Q: What does PET-OMAD-S (machine-learned potential) give for orthorhombic PbSn3Te2Se2 (space group No. 65) (remark: doubtful: the cell and its end members may not have kept one structure)?
A: The energy of mixing from PbSn3Te4 and PbSn3Se4 in the Cmmm structure is 37.81 meV/atom.